{"compound": "FrRbSnO3", "space_group": "C2/c", "method": "r2SCAN", "mean Fr Bader volume [Å³]": 38.3, "mean Rb Bader volume [Å³]": 24.5, "mean Sn Bader volume [Å³]": 12.6, "mean O Bader volume [Å³]": 17.4}
{"compound": "AgGa5S8", "space_group": "P-42m", "method": "r2SCAN", "mean Ag Bader volume [Å³]": 22.7, "mean Ga Bader volume [Å³]": 12.6, "mean S Bader volume [Å³]": 27.5}
{"compound": "CaAg2AlS4", "space_group": "I-42m", "method": "r2SCAN", "mean Ag Bader volume [Å³]": 19.9, "mean Ca Bader volume [Å³]": 14.2, "mean Al Bader volume [Å³]": 5.1, "mean S Bader volume [Å³]": 26.9}
{"compound": "Y2AuGa2", "space_group": "C2/m", "method": "r2SCAN", "mean Y Bader volume [Å³]": 16.8, "mean Au Bader volume [Å³]": 27.9, "mean Ga Bader volume [Å³]": 24.1}
{"compound": "diamond (C)", "method": "r2SCAN", "mean C Bader volume [Å³]": 5.6}
{"compound": "Ni7GaSb2", "space_group": "I4/mmm", "method": "r2SCAN", "mean Ni Bader volume [Å³]": 12.3, "mean Ga Bader volume [Å³]": 11.0, "mean Sb Bader volume [Å³]": 19.9}
{"compound": "C13H9N3O", "space_group": "Cc", "method": "r²SCAN+rVV10", "mean C Bader volume [Å³]": 10.3, "mean H Bader volume [Å³]": 5.6, "mean O Bader volume [Å³]": 17.2, "mean N Bader volume [Å³]": 16.6}
{"compound": "Ba2BiVO6", "space_group": "Cmc2_1", "method": "r2SCAN", "mean Ba Bader volume [Å³]": 25.4, "mean Bi Bader volume [Å³]": 23.6, "mean V Bader volume [Å³]": 7.8, "mean O Bader volume [Å³]": 17.7}
{"compound": "K3H2Br", "space_group": "P-3m1", "method": "r²SCAN+rVV10", "mean K Bader volume [Å³]": 23.6, "mean H Bader volume [Å³]": 23.0, "mean Br Bader volume [Å³]": 43.0}
{"compound": "ordered Hf0.5Ti0.5Cr2", "space_group": "F-43m", "method": "r2SCAN", "mean Hf Bader volume [Å³]": 14.0, "mean Ti Bader volume [Å³]": 10.6, "mean Cr Bader volume [Å³]": 14.8}
{"compound": "NiSiF6·6H2O", "space_group": "R-3", "method": "r²SCAN+U+rVV10", "mean Ni Bader volume [Å³]": 8.8, "mean H Bader volume [Å³]": 1.9, "mean Si Bader volume [Å³]": 2.3, "mean O Bader volume [Å³]": 16.8, "mean F Bader volume [Å³]": 14.3}
{"compound": "K2S2", "space_group": "P6_3/mmc", "method": "r²SCAN+rVV10", "mean K Bader volume [Å³]": 22.1, "mean S Bader volume [Å³]": 35.6}
{"compound": "BiIn3Se6", "space_group": "P2_1/m", "method": "r²SCAN+rVV10", "mean Bi Bader volume [Å³]": 23.6, "mean In Bader volume [Å³]": 18.1, "mean Se Bader volume [Å³]": 31.6}
{"compound": "LaMg2GeN", "space_group": "Cmcm", "method": "r2SCAN", "mean La Bader volume [Å³]": 22.5, "mean Mg Bader volume [Å³]": 6.0, "mean Ge Bader volume [Å³]": 40.0, "mean N Bader volume [Å³]": 19.9}
{"compound": "YB2C2", "space_group": "P4/mbm", "method": "r2SCAN", "mean Y Bader volume [Å³]": 13.5, "mean B Bader volume [Å³]": 3.6, "mean C Bader volume [Å³]": 15.1}
{"compound": "Nb2PtGa", "space_group": "P4/mmm", "method": "r2SCAN", "mean Nb Bader volume [Å³]": 14.5, "mean Pt Bader volume [Å³]": 21.6, "mean Ga Bader volume [Å³]": 14.5}